DFT results

| Compound | Space group | System | Functional | Remark | Result |
|---|---|---|---|---|---|
| amorphous In-Ga-Zn oxide (In:Ga:Zn = 4:1:1) | - | O atom (bonded to 3 In; 2.66 Å from the defect) at an O vacancy holding two H (charge 0; as two H on metals; the missing O was bonded to 4 In; nearest metals In at 2.2 Å, In at 2.2 Å, In at 2.2 Å, In at 2.3 Å and In at 3.7 Å) | DFT-r2SCAN | such values missed their lab check; a learned potential made the glass; includes a lasting rearrangement of the glass | C_Q (e²qQ/h) of ¹⁷O 4.72 MHz; quadrupolar asymmetry parameter ηQ 0.70 |
| surface reaction SiCl3N(CH3)2_ads → N(CH3)2_ads + SiCl3_ads on Mo5Si3(110), Si termination | - | - | optB88-vdW//rev-vdW-DF2 | the same calculation in rev-vdW-DF2 missed its lab check; only an estimate, as no saddle converged; further bonds break past the saddle | activation barrier relative to the adsorbed reactant 0.65 eV; apparent activation energy relative to the gas-phase reactant -0.08 eV |
| β-silicon carbide | - | carbon self-interstitial, 3C polytype, charge 0, spin 1, about D2d symmetry, nucleus: C with 4 Si at 1.85 to 1.90 Å, 2.75 Å from the atom with the most spin, mean of 8 alike | DD-PBE0 on HSE06 geometries | - | ¹³C isotropic hyperfine parameter a_iso 11.4 MHz; anisotropic ¹³C HFC A_aniso (A∥ = A_iso + 2A_aniso) 1.66 MHz; net spin within the atom's Voronoi cell 0.031 electrons |
| zinc-blende SiGe | F-43m | Ga on Si's site next to a vacancy of Si, an ordered alloy, net spin 0 μB at charge +1 and 1 μB at charge 0 | HISS | the same atoms are lower as another defect; this method missed its lab check | (0/+1) level relative to the valence band maximum 0.27 eV; (0/+1) level's depth below the conduction band minimum 1.08 eV |
| B2 nickel monoaluminide | Pm-3m | silicon substitutional on aluminum | DFT-PBEsol | not checked against measurements | formation energy relative to the unstrained crystal at -1.5% hydrostatic volume strain -33 meV; formation energy relative to the unstrained crystal at +1.5% hydrostatic volume strain 32 meV; ΔEf at -2% biaxial strain in the (001) plane -35 meV; ΔEf at +2% biaxial strain in the (001) plane 24 meV; change in defect formation energy at -1% strain under uniaxial stress along [100] -6 meV; change in defect formation energy at +1% strain under uniaxial stress along [100] 4 meV |
| reaction Al(C2H5)* → Al* + C2H5* on Al-terminated θ-CuAl2(001) | - | - | harmonic transition-state theory on r2SCAN+rVV10//rev-vdW-DF2 | the same calculation in rev-vdW-DF2 missed its lab check on barriers | log₁₀ of the forward rate constant kf (s⁻¹) at 200 °C 7.7; log₁₀ of the forward rate constant kf (s⁻¹) at 300 °C 8.4; log₁₀ of the forward rate constant kf (s⁻¹) at 400 °C 9.0; log₁₀(k_−1/s⁻¹), reverse step, per site with θ = 1 for each reacting adsorbate, T = 300 °C 8.1 |
| dried amorphous SiO2 with 1.4 × 10¹⁴ free OH/cm² and strained, exposed surface Si | - | tetrakis(ethylmethylamido)hafnium adsorbed, lateral cell area: 1.45 nm² | ωB97M-V//r2SCAN+rVV10 | not checked against measurements; one patch of a glass that a learned potential made; the slab has a lower form | non-dissociative adsorption energy (negative if bound) -3.89 eV |
| reaction Ru(chd)(CO)2* → Ru(CO)2* + chd* on Ru(0001) | - | chd: 1,3-cyclohexadiene | rev-vdW-DF2 | DFT didn't follow the whole path; the saddle is mainly another motion than the bond's breaking | stretched Ru-C bond length in the TS geometry (bond breaking) 2.59 Å; ν_imag of the transition state (magnitude, slab frozen) 96 cm-1; net Bader charge on the adsorbate in the activated complex -0.71 e; ZPE correction to Ea,fwd -0.11 eV |
| the reaction Ti(N(CH3)2)3Cp(g) + 2 SiHCl3(g) + 3 H2(g) → TiSi2(s) + 3 CH3NCH2(g) + 5/2 C2H4(g) + 6 HCl(g) | - | - | optB88-vdW//rev-vdW-DF2 | this method missed its lab check, putting depositions too far uphill | reaction energy without zero-point or thermal corrections 9.19 eV; reaction Gibbs energy at 200 °C with all gaseous species at partial pressures of 1 bar 4.75 eV; reaction Gibbs energy at 300 °C with all gaseous species at partial pressures of 1 bar 3.87 eV; reaction Gibbs energy at 400 °C with all gaseous species at partial pressures of 1 bar 3.00 eV |
| interstitial O in a non-crystalline In-Ga-Zn mixed oxide (In:Ga:Zn = 3:1:2 by moles of metal) | - | at a site where it rests at charge 0 as a peroxide ion, with O bonded to Ga at 1.86 Å, In at 2.27 Å, and O bonded to Zn at 2.02 Å, In at 2.32 Å, Fermi level at the conduction band minimum, against ½O2 | DFT-r2SCAN | a learned potential made the glass; not checked against measurements, and a related check on crystals missed; a single hole may be bound too weakly; one site in one model | E^f (q = -1) 0.39 eV |
| *CH2C(O)CHC(CH2)O + *O → *CH2C(O)CHC(CH)O + *OH on Mo(111) | - | - | RPBE//rev-vdW-DF2 | - | transition-state energy relative to the separately adsorbed reactants 1.28 eV |
| SiH2OC(CH3)(CHC(CH3)(O))* → acac* + SiH2* on Cu(111) | - | acac: acetylacetonate | r2SCAN+rVV10//rev-vdW-DF2 | not checked against measurements | reaction energy at infinite separation of the adsorbed species 0.46 eV |
| AlN (wurtzite), Sc content 25% of cation sites | - | (0001) film, +3% biaxial strain, Al36Sc12N48 SQS cell, homogeneous polarization switching via the h-BN-like structure | r2SCAN+rVV10 | - | volume per cation site at the transition state 20.65 Å3; c/a ratio at the saddle point 1.307; calculated band gap (at the transition state) 2.1 eV |
| aqueous cleavage of the B-N bond of B(NH2)(OH)-NHB(NH2)2 (a cluster model of boron nitride) by F⁻ | - | 1 M etchant, 3 more waters treated explicitly, associative channel | PBE0-D3(BJ)/SMD//B3LYP-D4 | this method missed its lab check | largest free energy barrier at 25 °C measured from the reactants or any preceding minimum 93.8 kJ mol⁻¹; log10 of the reaction rate per bond in 1/s from the Eyring equation at 25 °C with 1 M etchant -3.6 |
| isolated neutral S–As diatomic system | - | lowest electronic state found, head-on collision, vs. center-of-mass energy | scalar-relativistic r2SCAN | not checked against measurements | distance of closest approach at 1 eV 1.591 Å; distance of closest approach at 3 eV 1.538 Å; distance of closest approach at 10 eV 1.416 Å; distance of closest approach at 30 eV 1.235 Å; distance of closest approach at 100 eV 0.969 Å; distance of closest approach at 300 eV 0.722 Å |
| Ge(001) surface with a 2×1 surface unit cell and H termination | - | reaction Ge2H6(g) + H* → GeH3* + GeH4(g) (exchange with a surface group; the molecule's Ge atom gives one of its own H atoms to the leaving group, and takes the surface's) at a surface Ge atom, 2.56 nm² slab cell | HSE06-D3(BJ)//r2SCAN+rVV10 | not checked against measurements | ΔE_ads before reaction (negative if bound) -0.57 eV; energy of the separated products relative to the separated reactants -0.39 eV; reaction energy to the adsorbed product state, referenced to the separated reactants, before desorption -0.72 eV; E_des (product) 0.33 eV |